Calculated properties

ordered In0.75Ga0.25P0.75As0.25 (Cm, no. 8), Zn atom occupying an In lattice site (site 2 of 3), 1 out of 12 | PBEsol+D3 (remark: doubtful: it includes the strain energy of another functional's geometry) | ΔE_sub: 0.47 eV